According to RPBE//r2SCAN+rVV10, the reaction AsH3(g) + Cl* → AsH2* + HCl(g) (exchange with a surface group; the two bonds swap partners) at a surface Si atom on Si(111) covered with adsorbed chlorine (1.15 nm² cell) (remark: not checked against measurements) has a binding energy of the reactant to the surface (negative if bound) of 0.07 eV, a reaction energy after byproduct desorption, relative to the separated reactants of 0.52 eV, a reaction energy ΔE_r before product desorption, referenced to the separated reactants of 0.55 eV and a desorption energy E_des of the gaseous product of -0.02 eV. According to r2SCAN+rVV10, the etch step (*O)3Si(OH) + HCl(g) → (*O)3SiCl + H2O(g) (HCl replacing OH) on amorphous SiO₂ with an OH coverage of 4.1 nm⁻² (at a site where one Si atom starts bonded to O at 1.60, O at 1.63, O at 1.64, O at 1.64 Å, 1.45 nm² cell) (remark: not checked against measurements; one patch of a glass that a learned potential made; one site of one small amorphous model; the surface is metastable, as it has a lower form) has an adsorption energy E_ads prior to reaction, with negative values for exothermic adsorption of -0.39 eV, a reaction energy ΔE = E(separated products) − E(separated reactants) of 0.25 eV, a ΔE_rxn (separated reactants → separated products, most favourable site found) of 0.19 eV, a ΔE from separated reactants to adsorbed products, prior to desorption of 0.00 eV and a desorption energy (E_des) of the gas-phase product of 0.24 eV.